Computed values

Calculations on thermal ALD of PtSi on Si-terminated PtSi(011) (axes b < a < c) from Pt(CH2CHCH2)2, then SiH3N(CH3)2 (doses: 10 Pa for 2 s then 100 Pa for 10 s, with 5 s purges) with a mean-field microkinetic model on RPBE//rev-vdW-DF2 (worse than guessing on published processes) (remark: this model missed its lab check; growth from the precursor alone may be false; the model has no sink for the precursor's carbon, so any that stays limits growth; saturation is unsure, as dense layers rebuild the surface; no growth of PtSi; that may be false, as this functional puts deposition too far uphill) yield a net growth per cycle (GPC) of Pt at 100 °C of 0.00 atoms/nm² and a net growth per cycle (GPC) of Si at 100 °C of 0.00 atoms/nm².